Q: What does r²SCAN+rVV10 give for C₉H₁₅BN₈ (#2)?
A: The cell volume per atom is 9 A^3/atom.

Task: estimate the r²SCAN+rVV10 result for C₁₀H₆N₂S₃ (#4).
Answer: electron occupation of the 2p subshell per carbon atom 2.7, band center ε_2p − E_VBM of occupied C states -5.60 eV, electron occupation of the 1s subshell per hydrogen atom 0.7, band center ε_1s − E_VBM of occupied H states -6.86 eV, electron occupation of the 2p subshell per nitrogen atom 3.3 and band center ε_2p − E_VBM of occupied N states -5.20 eV

Q: What does r2SCAN meta-GGA give for Sn₄Pd₄Ba₃ (#71)?
A: The mean Bader charge on barium atoms is 1.27 e, the mean Bader charge on palladium atoms is -0.89 e and the mean Bader charge on tin atoms is -0.06 e.

Task: estimate the r2SCAN meta-GGA result for Cr₃Zr₂Si (#63).
Answer: fractional change in magnetic moment per fractional change in volume 1.67 and inverse volume compressibility 104 GPa

Q: What does r2SCAN meta-GGA give for Np₂ErBa₃O₉ (#8)?
A: The electron band mass is 35.00 mₑ.

Task: estimate the r²SCAN+rVV10 result for C₁₃H₁₀CdFNO₅ (#2).
Answer: C44 7.4 GPa, C55 6.8 GPa, C66 6.4 GPa, C14 -4.5 GPa, C15 -0.3 GPa and C16 -0.9 GPa

Task: estimate the r²SCAN+U result for MnAlPaO5 (C2/c).
Answer: electron effective mass for density of states calculations 34 mₑ, conduction band effective density of states Nc at 300 K 5e+21 cm^-3, E(next same-spin CB) − E(lowest CB) 0.01 eV, hole effective mass 2.3 mₑ, effective hole mass for density of states calculations 3.4 mₑ and NV (300 K) 1.6e+20 cm^-3

Q: What does r2SCAN meta-GGA give for VFe14Ir (Cmmm)?
A: The cell volume per atom is 12 A^3/atom.

Task: estimate the r2SCAN meta-GGA result for CuLi₆B₄O₁₀ (#2).
Answer: electron effective mass for density of states calculations 15 mₑ, conduction band effective density of states Nc at 300 K 1.4e+21 cm^-3, E(next same-spin CB) − E(lowest CB) 2.61 eV, energy of the opposite-spin conduction band minimum above the CBM 2.59 eV, hole effective mass 11 mₑ and effective hole mass for density of states calculations 8.3 mₑ

Q: What does r²SCAN+rVV10 give for AgKIBr₆ (#1)?
A: The m*h (∥ [1−10]) is 0.24 mₑ, the hole effective mass along a direction 27° from [110] is 19 mₑ and the effective hole mass along a direction tilted 12° from the c axis is 21 mₑ.

Task: estimate the r²SCAN+rVV10 result for C₁₆H₁₃FO₃S (#2).
Answer: hole effective mass along the a axis 7.4 mₑ and mh at 3° to the (001) plane normal 18 mₑ

Q: What does r2SCAN meta-GGA give for Cu₂MgSr (#59)?
A: The real dielectric function ε1(633 nm) is -12 and the ε″(633 nm) is 8.0.